| Formula | Functional | Remark | Ideal work of separation (W_sep) [J/m^2] |
|---|---|---|---|
| TiIr3(100) grown on Zn2SnO4(001) [spinel (100)] | r²SCAN+rVV10 | this method failed a lab check: work of separation | 2.54 |